Computed values

Task: estimate the DFT (r2SCAN) result for AuAg₂In (#47).
Answer: ρ(300 K) 6.6 μΩ·cm

Task: estimate the DFT (r2SCAN) result for TaWCN (#25) (remark: doubtful).
Answer: ρ(300 K) 23.1 μΩ·cm

Task: estimate the DFT (PBEsol) result for YZn2Al2 (I4/mmm).
Answer: ρ(300 K) 12.3 μΩ·cm

Task: estimate the DFT (r2SCAN) result for MgLaPd2Ge2 (P-3m1).
Answer: ρ(300 K) 51.2 μΩ·cm

Q: What does DFT (PBEsol) give for LiMgIrSn (#216)?
A: The ρ(300 K) is 10.0 μΩ·cm.

Task: estimate the DFT (PBEsol) result for SrAu₂P (#119).
Answer: ρ(300 K) 98.0 μΩ·cm

Task: estimate the DFT (PBEsol) result for Ti₃VC₃N (#160).
Answer: ρ(300 K) 28.2 μΩ·cm

Task: estimate the DFT (PBEsol) result for YHfPt₄Al₂ (#187).
Answer: ρ(300 K) 21.9 μΩ·cm

Q: What does DFT (PBEsol) give for Zr2TiPtSi4 (Pm) (remark: doubtful)?
A: The ρ(300 K) is 89.2 μΩ·cm.

Task: estimate the DFT (r2SCAN) result for RuRhGa2 (P4/mmm).
Answer: ρ(300 K) 5.6 μΩ·cm

Q: What does DFT (PBEsol) give for Ta₂NbC₃ (#71)?
A: The ρ(300 K) is 16.8 μΩ·cm.

Q: What does DFT (r2SCAN) give for AgAl₆ (#12)?
A: The ρ(300 K) is 5.8 μΩ·cm.

Task: estimate the DFT (r2SCAN) result for YCuNiB₂C (#119).
Answer: ρ(300 K) 31.2 μΩ·cm

Task: estimate the DFT (r2SCAN) result for PdNiGe₂ (#26).
Answer: ρ(300 K) 15.3 μΩ·cm

Task: estimate the DFT (PBEsol) result for Ti₃CuAl₂ (#6).
Answer: ρ(300 K) 72.2 μΩ·cm

Q: What does DFT (r2SCAN) give for V₂Zn₂C (#166)?
A: The ρ(300 K) is 57.2 μΩ·cm.

Q: What does DFT (PBEsol) give for ScMo₅ (#123)?
A: The ρ(300 K) is 12.5 μΩ·cm.

Q: What does DFT (PBEsol) give for Sc₃Ru₂Cu (#123) (on the lattice of Ti3Ru2Cu)?
A: The ρ(300 K) is 7.6 μΩ·cm.

Q: What does DFT (r2SCAN) give for RhAu₂Zn₄ (#139)?
A: The ρ(300 K) is 19.1 μΩ·cm.

Task: estimate the DFT (r2SCAN) result for HfZrC (#156).
Answer: ρ(300 K) 25.3 μΩ·cm

Task: estimate the DFT (r2SCAN) result for Ti₄C₂GeAl (#187).
Answer: ρ(300 K) 18.1 μΩ·cm

Q: What does DFT (r2SCAN) give for TiZrSnC (#186)?
A: The ρ(300 K) is 16.2 μΩ·cm.

Q: What does DFT (PBEsol) give for AgZnIn (#216)?
A: The ρ(300 K) is 10.4 μΩ·cm.

Task: estimate the DFT (PBEsol) result for Zr₃ZnAl₂ (#123).
Answer: ρ(300 K) 33.0 μΩ·cm